Simulation summary

Q: What does PBEsol give for interstitial Al in cubic BP (charge +2, 1 unpaired electron) (remark: from a small supercell, whose images affect the defect strongly; sensitive to a small gap between the defect's levels)?
A: The k_stretch(Al–B) for the 4 nearest B atoms is 8.7 eV/Å² and the k_stretch(Al–P) for the 6 nearest P atoms is 6.5 eV/Å².